DFT results

TaCl adsorbed on Al-terminated Al3Ta(110) precovered with 8.6 C per nm², 1.4 nm² cell
functional: rev-vdW-DF2
remark: the surface itself rearranges; the layer has a lower arrangement that the search missed; may include a further rebuilding of the surface
work function change on adsorption: 0.32 eV
highest harmonic wavenumber of the adsorbate: 355 cm-1

Al(N(CH3)2)(EtCp) adsorbed on Al-terminated Ni2Al3(10-11)
functional: rev-vdW-DF2
work function change on adsorption (one adsorbate per 1.93 nm²): -0.24 eV
highest harmonic wavenumber of the adsorbate: 3069 cm-1

CH2CCHCCH on Al/Ir-terminated IrAl(110) with 11.7 preadsorbed Al atoms/nm², 1.02 nm² cell
functional: rev-vdW-DF2
remark: the surface itself rearranges; an adsorbed state may be short-lived
work function change on adsorption: -0.34 eV
highest harmonic wavenumber of the adsorbate: 3010 cm-1

CH3NC(CH2)NCH3 adsorbed on Si-terminated CoSi2(111) precovered with 5.4 Cl per nm², 1.12 nm² cell
functional: rev-vdW-DF2
remark: the surface itself rearranges; the layer rearranges into a lower form than its reference
work function change on adsorption: -0.57 eV

H2 on the (321) surface of molybdenum precovered with 10.8 oxygen atoms per nm², 1.11 nm² cell
functional: rev-vdW-DF2
work function change on adsorption: -0.34 eV
highest harmonic wavenumber of the adsorbate: 3358 cm-1

NO adsorbed on bare Al(111), coverage 0.91 per nm², intact
functional: r2SCAN+rVV10
remark: at best metastable, as a reacted form is lower in r2SCAN+rVV10
work function change on adsorption: 0.33 eV
magnitude of the adsorbate's Hirshfeld spin moment: 0.00 μB